First-principles data

PtAgB in R-3m, (0001) surface, ending in Ag over Pt
functional: r2SCAN meta-GGA
work function φ: 3.6 eV